{"compound": "adsorbed cyclo[CH(SiCl3)CHCHCHCH] on tetragonal MoSi2(110) with Mo/Si termination", "method": "rev-vdW-DF2", "remark": "this method missed its lab check on binding energies; some starts fell apart, so it may be short-lived", "Gibbs adsorption energy within the harmonic approximation at 200 °C and 10 Pa [eV]": -0.30, "Gibbs adsorption energy within the harmonic approximation at 300 °C and 10 Pa [eV]": 0.01, "Gibbs adsorption energy within the harmonic approximation at 400 °C and 10 Pa [eV]": 0.32}
{"compound": "BCl3 adsorbate on Rh(100)", "method": "r2SCAN+rVV10//rev-vdW-DF2", "remark": "the same calculation in rev-vdW-DF2 missed its lab check on binding energies", "Gibbs adsorption energy within the harmonic approximation at 200 °C and 10 Pa [eV]": -0.79, "Gibbs adsorption energy within the harmonic approximation at 300 °C and 10 Pa [eV]": -0.54, "Gibbs adsorption energy within the harmonic approximation at 400 °C and 10 Pa [eV]": -0.30}